formula & space group & system & functional & result \\
\hline
BaSr3Sn2O8 & Cm & - & MGGAC & calculated E$_{g}$ 4.03 eV \\
Ca2Zn3Al & Cm & - & HSE06 & DOS within ~0.2 eV of E$_{F}$ 0.356 states/eV per atom \\
Nb$_{3}$N$_{2}$ & R$\bar{3}$c, rhombohedral & neutral N vacancy, 40-atom supercell & r2SCAN & DOS within ~0.4 eV of E$_{F}$ 0.426 states/eV per atom \\
Ba$_{2}$SrTaO$_{6}$ & P2$_{1}$/c, monoclinic & O-site F (site 2 of 3), 1 in every 24 substituted & SevenNet-0 (machine-learned potential) & substitution energy E$_{sub}$ -3.47 eV \\